Calculated properties

With r²SCAN+rVV10, we obtain for a free-standing (101) film of 8 cation layers cut from non-polar orthorhombic (Pbcn) HfO2 (indexed on a 4.9 × 5.7 × 5.2 Å cell, bare) (remark: not checked against measurements) a cation layer 1 effective coordination number (layers numbered from the surface, mean of top and bottom) of 5.1, a cation layer 2 effective coordination number (layers numbered from the surface, mean of top and bottom) of 5.4, a cation layer 3 effective coordination number (layers numbered from the surface, mean of top and bottom) of 5.7 and a cation layer 4 effective coordination number (layers numbered from the surface, mean of top and bottom) of 5.9.

Calculations on a free-standing Hf0.5Zr0.5O2 slab (parent phase: monoclinic P21/c, orientation: (-101), cation layers: 8) (Hf and Zr in alternate planes, with 3 HF taken up on each face per 35 Å² cell) with r²SCAN+rVV10 (remark: not checked against measurements) yield a cation layer 1 effective coordination number (layers numbered from the surface, mean of top and bottom) of 6.6, a cation layer 2 effective coordination number (layers numbered from the surface, mean of top and bottom) of 6.7, a cation layer 3 effective coordination number (layers numbered from the surface, mean of top and bottom) of 6.7 and a cation layer 4 effective coordination number (layers numbered from the surface, mean of top and bottom) of 6.75.

With r²SCAN+rVV10, we obtain for an unsupported 4-cation-layer (100) slab cleaved from ferroelectric o-ZrO2 (Pca21) (polar axis c, in-plane lattice relaxed, with areas as cut, bare) (remark: not checked against measurements) an effective coordination number in cation layer 1, counted from the surface with the higher vacuum level of 5.0, an effective coordination number in cation layer 2, counted from the surface with the higher vacuum level of 6.6, an effective coordination number in cation layer 3, counted from the surface with the higher vacuum level of 6.2 and an effective coordination number in cation layer 4, counted from the surface with the higher vacuum level of 4.9.